DFT results

rupture of the Si–N linkage of Si(OH)3–NHSi(OH)3 (a molecular model of silicon nitride) on reaction with the F⁻ ion in water, with 3 extra explicit water molecules and 1 M etchant, via an associative route by LC-ωPBE-D3(BJ)/SMD//B3LYP-D4 (remark: this method missed its lab check; ωB97M-V's Si-N barriers are far below those from measured etch rates) => effective activation Gibbs energy at 25 °C (maximum rise above the lowest preceding minimum, reactants included) 56.0 kJ mol⁻¹, lg(k/s⁻¹) per bond from Eyring theory at 25 °C and c(etchant) = 1 mol/L 3.0
aqueous cleavage of the Si-O bond of Si(OH)3-OCH3 (a cluster model of deposited SiO2) by water, extra explicit H2O: 3, medium: pure water, mechanism: associative by ωB97M-V/SMD//B3LYP-D4 (remark: this method missed its lab check) => Gibbs free energy of the reactant complex relative to the separated reactants at 25 °C 9.4 kJ mol⁻¹, ΔG‡(TS1) vs. separated reactants (Si–O formation, 25 °C) 55.1 kJ mol⁻¹, ΔG for forming the first intermediate, an adduct, from the separate reactants at 25 °C 55.0 kJ mol⁻¹, G$_{rel}$ of the 2nd TS (3 H transfers, T = 25 °C, zero at isolated reactants) 88.8 kJ mol⁻¹, relative Gibbs energy of the adduct INT2 (25 °C, separated reactants as zero) 51.0 kJ mol⁻¹, G(TS3, Si-O breaking) − ΣG(isolated reactants) at 25 °C 54.5 kJ mol⁻¹
gas-phase reaction Se(NMe2)2 → SeH(NMe2) + MeN=CH2 by CCSD(T)//PBE0-D3(BJ) (remark: not checked against measurements) => ΔH_298K for the reaction 48.9 kJ mol⁻¹
Si(100)-(2×1), with one H on each dimer atom, then modified (added HCl: 2.5 per nm²), recoil ejection of SiHCl2 from the surface, kick along the outward normal to the group SiHCl2 as a whole, which has 1 Si-Si bond to the surface and whose Si lies 1.08 Å below the highest atom, 1.18 nm² cell at 0 K, one trajectory after a recoil of 4.356 eV by r2SCAN molecular dynamics => net rise of the SiHCl$_2$ over the first 18.39 fs 0.520 Å, net rise of the SiHCl$_2$ over the first 38.19 fs 1.01 Å, net rise of the SiHCl$_2$ over the first 62.39 fs 1.5 Å, net rise of the SiHCl$_2$ over the first 95.39 fs 2.01 Å, net rise of the SiHCl$_2$ over the first 152.59 fs 2.51 Å
tetragonal (P42/nmc) Hf0.5Zr0.5O2 with uncompensated vacancies on 1.56% of the O sites, clamped to the polar phase's (111) plane at +2% biaxial strain, in its own lowest orientation, one quasi-random Hf16Zr16O63 cell by DFT-PBEsol (remark: the same calculation in r2SCAN+rVV10 missed its lab check; the tetragonal cell is distorted, and is tetragonal only on average) => average clamped static dielectric constant 38.5, static ε^S$_{33}$ in the film frame, fourfold axis at ~55° to the film normal 30.0, minimum principal static dielectric constant (clamped, constant strain) 18.7, median principal value of the static relative permittivity tensor, constant strain 37.5, ε$_{max}$^S (static, largest principal value) 59.3
polar o-ZrO$_2$ with 6.25% of the cations replaced by Sc and 1.56% of the O sites left vacant as compensation, in-plane lattice fixed to the polar phase's (001) plane at +3% biaxial strain, most stable orientation of this phase, one Zr$_{30}$Sc$_2$O$_{63}$ special quasirandom structure by DFT-PBEsol (remark: not checked against measurements) => shortest pseudocubic lattice parameter 4.957 Å, intermediate pseudocubic lattice parameter 5.201 Å, maximum pseudocubic lattice parameter 5.404 Å
polar o-ZrO$_2$ with 6.25% of the cations replaced by Ni and 3.12% of the O sites left vacant as compensation, at zero stress, single quasirandom Zr$_{30}$Ni$_2$O$_{62}$ supercell without domain walls, tensor axes: 1 long axis, 3 along P (P = 0 in fluorite) by hybrid DFT (HSE06) (remark: not checked against measurements) => piezoelectric coefficient e$_{33}$ -0.76 C/m2, piezoelectric coefficient e$_{31}$ -1.13 C/m2, piezoelectric coefficient e$_{32}$ -1.38 C/m2, piezoelectric coefficient e$_{15}$ -0.13 C/m2, piezoelectric coefficient e$_{24}$ 0.70 C/m2
rock-salt MgO, (001) film at +1% biaxial strain, space group I4/mmm by r2SCAN+rVV10 (remark: not checked against measurements) => average Mg bond length 2.103 Å, shortest bond distance involving magnesium 2.082 Å, CN_eff(Mg) 6, largest deviation of Mg from its ideal lattice site 0.00 Å, largest deviation of O from its ideal lattice site 0.00 Å
a 4-atom Re cluster on monolayer WSe2, unreacted with the surface by HSE06+D3(BJ)//r2SCAN+rVV10 (remark: the same calculation in r2SCAN+rVV10 missed its lab check) => energy of the heaped or upright form less the flat-lying form -0.13 eV
reaction MoCp(CO)* → Mo(CO)* + (Cp)* on Mo(110) by optB88-vdW//rev-vdW-DF2 (remark: this method puts whole depositions too far uphill; close to its periodic image, so may depend on the cell's size) => reaction energy with each species adsorbed separately 0.27 eV
otherwise H-saturated 4H-SiC(000$\bar{1}$), reaction NH3(g) → NH2* + H* (dissociative adsorption) at two neighbouring top atoms (bare C and bare C), 0.98 nm² surface cell by HSE06-D3(BJ)//r2SCAN+rVV10 (remark: r2SCAN+rVV10 missed its lab check on barriers; a spin crossing wasn't calculated) => transition-state energy relative to the adsorbed state 0.05 eV, relative energy of the transition state (zero = separated reactants) -1.16 eV, barrier for the reverse reaction 1.96 eV
Ta substituting for Li at a (11$\bar{2}$0)-oriented 180° domain wall in R3c LiTaO$_3$, on the Y wall with the defect in charge state +4 at (0.25, 0.25, 0.25) of the paraelectric parent's rhombohedral cell, one defect every 81 Å² of wall by r2SCAN on r2SCAN+rVV10 geometries (remark: not checked against measurements) => clean-wall barrier for an equal wall area 0.116 eV
amorphous InGaZnO4 with 6.9 OH per nm², reaction Hf(NMe2)4 → Hf(NMe2)3* + NMe2* (Hf(NMe2)4 = tetrakis(dimethylamido)hafnium), 1.16 nm² cell by r2SCAN+rVV10 (remark: this method missed its lab check on barriers; crowded by its periodic images; one patch of a glass that a learned potential made; the saddle may be that of another motion; the slab has a lower form) => ΔE$_{TS}$ (vs. separated reactants) -1.84 eV
I loss from SiClI$_2$* to give SiClI* and I* on the Si-terminated (210) facet of TiSi (axis convention b < c < a) by harmonic transition-state theory on r2SCAN+rVV10//rev-vdW-DF2 (remark: the same calculation in rev-vdW-DF2 missed its lab check on barriers; no saddle, as the path falls straight to the products) => log10 of the forward rate constant in s⁻¹ at 200 °C 12.3, log10 of the forward rate constant in s⁻¹ at 300 °C 12.4, log10 of the forward rate constant in s⁻¹ at 400 °C 12.5, log10 of the site-normalized backward rate constant in s⁻¹ at unit coverages, 300 °C 11.5
pristine (101) facet of anatase TiO$_2$, O atom (bonded to Mo, and to Ti of the surface) of intact adsorbed MoO2Cl2, coverage 0.86 × 10¹⁴ cm⁻² by HSE06 ΔSCF on r2SCAN+rVV10 geometries (remark: not checked against measurements; partly dissociated, with a bond stretched by over 18%) => O 1s CLS vs. Mo-bonded O in gas-phase MoO$_2$Cl$_2$ -2.06 eV
bare Cu(100) surface, C atom (bonded to 3 H and C) of intact adsorbed EtOH, coverage 0.99 × 10¹⁴ cm⁻² by PBEsol ΔSCF on r2SCAN+rVV10 geometries (remark: the hole is probably overscreened in this small cell) => binding energy E$_b$ of the carbon 1s level with respect to the Fermi energy after calibration to one experimental line 284.92 eV